Calculated properties

crystal, system, theory, remark, "ΔG‡(TS2, H transfer) measured from the separated reactants at 25 °C [kJ mol⁻¹]"
H3PO4-aided Si-O hydrolysis step in aqueous etching of Zr silicate (cluster model Si(OH)3-OZr(OH)3), "3 further explicit waters, etchant at 1 mol/L, associative path", ωB97M-V/SMD//B3LYP-D4, "this method missed its lab check; in ωB97M-V/SMD it lies below a neighboring minimum, so is no barrier from that side; includes the metal's uptake of water; the metal may hold too few waters; forms with a further bridge, which can be much lower, were left out", 5.7